We ran RPBE//rev-vdW-DF2 on the reaction MoH2Cp2* + O* → MoH2(cyclo[CCHCHCHCH])(Cp)* + OH* on Mo(321) (remark: this method puts whole depositions too far uphill) and found that its ΔE of reaction with adsorbates at infinite separation is -0.22 eV.

When Co on Ti's site in C54 TiSi2 [Fddd] is calculated with DFT-PBEsol (remark: not checked against measurements), the defect relaxation volume is -7.3 Å³, the slope of the defect formation energy versus biaxial strain in the (001) plane (tensile positive) is 121 meV/% and the ∂E_form/∂ε for [100] uniaxial loading with free lateral relaxation, tensile strain positive is 66 meV/%.

When P42/nmc tetragonal ZrO2, Mn on 9.38% of cation sites, compensating O vacancies on 4.69% of O sites (stress-free, one quasi-random Zr29Mn3O61 cell) is calculated with r2SCAN+rVV10 (remark: an electronic state is unsure), the average Bader charge of Mn is 1.53 e, the average Bader charge of Zr is 2.69 e and the average Bader charge of O is -1.35 e.

When a surface Co atom (bonded to 7 Si, and to Si of the adsorbate; 0.4 Å below the adsorbate-free surface's top heavy atom) beside reacted SiHCl3 (split into Cl2Si (on Co and Si), H (on Si) and Cl (on Co and Si)) on bare CoSi2(111) slab whose topmost trilayer is Si–Co–Si (coverage 0.91 per nm²) is calculated with r2SCAN ΔSCF on r2SCAN+rVV10 geometries (remark: its lab check passed, but had no case like this; other products may be lower), the EB(Co 2p3/2) − EB(substrate Co 2p3/2) is 0.39 eV, the Co 2p3/2 core-level shift excluding final-state screening, relative to the same line of the substrate is 0.43 eV and the Co 2p3/2 final-state shift vs. the substrate line is -0.04 eV.

We ran r2SCAN+rVV10 on Al-doped antipolar orthorhombic Pbca ZrO2 with 6.25% Al on the cation sites and 1.56% charge-compensating O vacancies on the O sites (clamped to the polar phase's (111) plane at -1% biaxial strain, in its own lowest orientation, one quasi-random Zr30Al2O63 cell) and found that its V per cation is 33.18 Å³ and its mean biaxial stress (tension positive) is -1.3 GPa.

We ran HSE06 ΔSCF on r2SCAN geometries on an O atom (neighbours Ga at 1.88 Å (which has 4 O), Zn at 1.99 Å (5 O), Zn at 2.18 Å (4 O), In at 2.23 Å (6 O); 2.59 Å from the defect) at interstitial H (charge -1; as H on metal; nearest metals Zn at 1.7 Å, In at 2.1 Å, Zn at 2.3 Å, Ga at 2.6 Å and In at 3.2 Å) in a-InGaZnO (In:Ga:Zn = 1:1:2) (remark: not checked against measurements; a learned potential made the glass; usually not the lowest form at this charge; without the cell's charged background, about 0.2 eV higher per unit of positive charge) and found that its oxygen 1s core-level binding energy minus its mean value in the film without defects is 0.02 eV.

When the reaction BuCHCH2 → C6H11* + H* (by C-H scission, with the H going to the surface's N; BuCHCH2 = 1-hexene) on TiN (100), bare (1.16 nm² cell) is calculated with r2SCAN+rVV10, the qB(reacting Ti, TS) from Bader charge analysis is 1.84 e, the qB(reacting N, TS) from Bader charge analysis is -1.73 e, the qB(reacting C, TS) from Bader charge analysis is -0.25 e and the qB(reacting H, TS) from Bader charge analysis is 0.32 e.

We ran ωB97M-V/SMD//B3LYP-D4 on aqueous-phase scission of the germanium–silicon bond in GeHF2-SiH3 (a molecular model for SiGe) by HF (3 further explicit waters, etchant at 1 mol/L, direct path with no adduct) (remark: this method missed its lab check; the change with temperature is unreliable; ωB97M-V's barriers for Ge and SiGe are far above those from measured etch rates) and found that its Gibbs energy of activation at 80 °C taken as the largest increase from the reactants or any preceding minimum is 194.9 kJ/mol and its log10 k (Eyring, per bond, k in s⁻¹, 80 °C, 1 M etchant) is -16.0.

When a Zn atom (bonded to 4 O; 2.42 Å from the defect) at interstitial H (charge +1; as a hydroxyl; nearest metals Zn at 2.4 Å, In at 2.7 Å, In at 2.9 Å, In at 2.9 Å and In at 2.9 Å) in a-InGaZnO (In:Ga:Zn = 5:1:3) is calculated with DFT-r2SCAN (remark: not checked against measurements; a learned potential made the glass; includes a lasting rearrangement of the glass; without the cell's charged background, about 0.2 eV higher per unit of positive charge; with the core hole its sign may differ), the initial-state ΔBE(Zn 1s) vs. the Zn mean in the defect-free film is -0.37 eV and the initial-state ΔBE(Zn 1s) vs. the same atom without the defect is -0.30 eV.

When electron-impact ion-pair formation from gas-phase GeFCl2 giving GeFCl⁺ and Cl⁻ is calculated with PBE0-D3(BJ)//ωB97X-D3(BJ) (remark: not checked against measurements), the thermochemical threshold at 0 K is 9.01 eV.

When interstitial Ru in diamond cubic Si [Fd-3m] (charge 0, spin 1, about Td symmetry, nucleus: Ru with 10 Si at 2.43 to 2.74 Å, part of the defect and with the most spin) is calculated with DFT-HSE06, the Voronoi spin population of the atom is 1.142 electrons, the net s-electron spin within the atom's projector augmented-wave sphere is 0.004 electrons and the d-orbital spin population in the atom's PAW sphere is 1.077 electrons.

We ran PBEsol in Quantum ESPRESSO on r2SCAN+rVV10 geometries on a wurtzite AlN(0001) film sandwiched between C-terminated TaC(111) electrodes under short-circuit conditions (8 cation planes thick, rock-salt TaC strained to fit the film, abrupt single-domain model) (remark: the same calculation in HSE06 missed its lab check) and found that its EC − EF at the interface that the polarisation points away from is 1.25 eV, its Φn (P pointing toward the interface) is 2.82 eV, its Schottky barrier for holes ΦBp (P away from the contact) is 3.00 eV and its EF − EV at the interface that the polarisation points towards is 1.42 eV.

We ran rev-vdW-DF2 on the reaction Al(N(CH3)2)3F* → Al(N(CH3)2)3* + F* on Al/Rh-terminated RhAl(110) (remark: this method missed its lab check) and found that its activation barrier relative to the adsorbed reactant is 0.94 eV.

When InGaZnO4 (R3m) containing 3.1×10²¹ cm⁻³ of Ti_Zn defects (25% of Zn sites) (crystal with Ga and Zn in separate layers, periodic array of neutral dopants, at the undoped r2SCAN lattice, no spin-orbit coupling) is calculated with TASK on r2SCAN geometries (remark: not checked against measurements; dopant states pin the Fermi level, so the carrier count is an estimate), the scattering potential of the dopant for conduction electrons (product of cell volume and r.m.s. matrix element, wave vector change 1.12 Å⁻¹, 2.69 eV from the band edge) is 12 eV Å³.

When an O atom (bonded to 4 In; 3.59 Å from the defect) at an O vacancy (charge +2; the missing O was bonded to 3 In; nearest metals In at 2.6 Å, In at 2.6 Å, In at 2.7 Å, In at 3.1 Å and In at 3.5 Å) in a-InGaZnO (In:Ga:Zn = 3:1:1) is calculated with LAK on r2SCAN geometries (remark: such values missed their lab check; a learned potential made the glass), the ¹⁷O quadrupolar coupling constant C_Q is -2.10 MHz.

We ran r2SCAN+rVV10 on vacancy-compensated Al-doped Pca2₁ Hf0.5Zr0.5O2, Al on 6.25% of cation sites and vacancies on 1.56% of O sites ((111) film at -1% biaxial strain, one quasi-random Hf15Zr15Al2O63 cell) (remark: not checked against measurements) and found that its orientationally averaged static dielectric constant, clamped cell is 25.9, its low-frequency dielectric constant along the growth direction at constant strain is 26.9, its one third of the trace of the optical dielectric tensor is 4.79, its ε11^S (static, a = long axis) is 19.5, its static dielectric constant along b at fixed strain is 24.9 and its ε33^S (static, polar axis c) is 33.4.

When an In atom (bonded to 6 O; 3.84 Å from the defect) at an O vacancy holding one H (charge -1; as H on metal; the missing O was bonded to 2 In and 1 Ga; nearest metals In at 1.7 Å, In at 1.8 Å, In at 2.1 Å, In at 3.0 Å and In at 3.6 Å) in a-InGaZnO (In:Ga:Zn = 4:1:1) is calculated with HSE06 on r2SCAN geometries (remark: such values missed their lab check, which had only other elements; a learned potential made the glass; it may ionize in a larger cell; metals trap two of the electrons, and in HSE06 such forms are almost never as stable as charge +1), the quadrupole coupling constant C_Q of ¹¹⁵In is -187 MHz.

When the gas-phase dissociative ionization e⁻ + ReI5 → ReI4⁺ + I + 2 e⁻ is calculated with PBE0-D3(BJ)//ωB97X-D3(BJ) (remark: not checked against measurements), the thermochemical threshold at 0 K is 8.87 eV.

When Li and P co-doped wurtzite AlN (16.7% and 16.7% of cation sites, respectively) (stress-free, one quasi-random Al32Li8P8N48 cell, single domain) is calculated with DFT (LDA) (remark: the same calculation in r2SCAN+rVV10 missed its lab check; the gap is narrow, which makes responses unsure), the piezoelectric coefficient d33 is 11.6 pm/V, the piezoelectric coefficient d31 is -3.6 pm/V, the piezoelectric coefficient d15 is -2.0 pm/V and the d33,f with in-plane substrate clamping, along c is 8.65 pm/V.

We ran scalar-relativistic r2SCAN on the boron–copper neutral-atom pair in isolation (lowest electronic state found, classical scattering by the repulsive part of the potential, by centre-of-mass energy) (remark: not checked against measurements) and found that its cross section for momentum transfer at an energy of 100 eV is 1.78 Å², its cross section for momentum transfer at an energy of 300 eV is 1.01 Å², its cross section for momentum transfer at an energy of 1000 eV is 0.456 Å² and its cross section for momentum transfer at an energy of 3000 eV is 0.184 Å².

When the reaction O-H* + SiH2Cl2 → O-SiH2Cl* + HCl (first ligand exchange) on hydroxylated wurtzite ZnO(0001), OH_br density = 5.6 nm⁻² (br = bridging) (1.08 nm² cell) is calculated with RPBE//r2SCAN+rVV10 (remark: r2SCAN+rVV10 missed its lab check on barriers; the polar slab has an unscreened field; the products lie above the transition state; the saddle covers only part of the step), the transition-state energy relative to the separated reactants is -0.11 eV.

When gaseous ZrF is calculated with ωB97M-V//PBE0-D3(BJ) (remark: a ground state's spin is unsure), the multiplicity (2S + 1) of the ground state is 2.

When the reaction Na-O + H2O → Na-OH + H-O of one molecule with one Na-O bond in Na2Si2O5 (amorphous) (at one 2.2 Å bond picked as typical, with the attacked Na bonded to 6 O, and the leaving O to 1 Si and 3 Na at angles of 93°, 103° and 124° to the bond, at the transition state) is calculated with r2SCAN+rVV10 (remark: a learned potential made the glass; other bonds change too; the attacked bond doesn't fully break), the attacked-Na Bader charge is 0.88 e, the leaving O Bader charge is -1.46 e, the Bader charge of the molecule-derived O is -1.40 e and the Bader charge of the transferred hydrogen is 0.60 e.

When Mn at the Σ13 (320)[001] symmetric tilt grain boundary in fcc Cu (substituting on the most open Cu site, one solute atom per 0.69 nm²) is calculated with DFT-r2SCAN (remark: this method missed its lab check), the segregation energy relative to a substitutional site in bulk Cu (negative = favorable segregation) is -0.43 eV.